{"compound": "AgMnOTe", "space_group": "P4/nmm", "method": "r2SCAN meta-GGA", "interband ε2 at 0.5 eV": 22, "interband ε2 at 0.75 eV": 3.9, "interband ε2 at 1 eV": 1.7, "interband ε2 at 1.25 eV": 1.1, "interband ε2 at 1.5 eV": 0.55, "interband ε2 at 2 eV": 0.80}